Calculated properties

Nb2Ti2CN3 (space group R-3m) / DFT-r2SCAN / enthalpy of formation: -1.41 eV/atom
Hg3O2Cl2 (space group P21/c) / the Wannier-Mott model (on r2SCAN's masses and permittivity) / a_exc (Wannier-Mott): 13.2 Å / exciton binding energy Eb (Wannier–Mott model): 0.095 eV
Al6Hf7 (space group R-3m) / DFT-r2SCAN / mean atomic volume: 18.9 Å3/atom
CdOHBr (space group C2/m) / DD-r2SCANH with spin-orbit coupling / difference between the lowest direct and fundamental band gaps (E_dir − Eg) in DD-r2SCANH: 0.24 eV